Compound	Case	Method	Remark	Distance from the attacked Si to the leaving O [Å]	Distance from the attacked Si to the molecule's attacking H [Å]	Distance from the molecule's attacking H to the transferred H [Å]	Distance from the leaving O to the transferred H [Å]
amorphous Si₂N₂O network	reaction Si-O + H2 → Si-H + H-O of one molecule with one Si-O bond, at one 1.65 Å bond picked as typical, with the attacked Si bonded to 1 O and 3 N, and the leaving O to 2 Si at an angle of 115° to the bond, in the product	r²SCAN+rVV10	a learned potential made the glass; other bonds change too	3.13	1.47	1.11	1.02